First-principles data

| formula | case | functional | remark | result |
|---|---|---|---|---|
| bare W(110) | ordered monolayer of the carboxylic acid C7H6O2 (R-COOH → RCOO* + ½ H2, R = phenyl), 4.72 molecules per nm², 2 per cell | optB88-vdW on rev-vdW-DF2 geometries | not checked against measurements; noisy by about 0.05 eV | work function Φ of the uncoated substrate 5.05 eV |
| the gas-phase dissociative electron attachment e⁻ + SiClBr2I → SiBr2I + Cl⁻ | - | B2GP-PLYP-D3(BJ)//ωB97X-D3(BJ) | not checked against measurements | reaction threshold energy from thermochemistry at 0 K 0.84 eV |
| interstitial C at the asymmetric 86° grain boundary (8 -9 1 5)/(4 -3 -1 -15) in hcp Ru | site ranked 8 of 84 from the most stable by a learned potential, 0.97 solute atoms per nm² | r²SCAN + Landauer transport | this method missed its lab check on pure metals' clean boundaries | excess specific resistance relative to the clean boundary 0.012 fΩ m²; specific resistance (resistance × area) 0.826 fΩ m²; average probability that an electron coming from the (8 -9 1 5) grain is reflected 54.6 %; average probability that an electron coming from the (4 -3 -1 -15) grain is reflected 60.5 %; Landauer G/A 0.6965 ×10¹⁵ S/m² |
| gas-phase reaction YCl3 + H2O → YCl2(OH) + HCl | - | ωB97M(2)//PBE0-D3(BJ) | not checked against measurements | reaction enthalpy ΔHr at T = 298 K 34.6 kJ mol⁻¹ |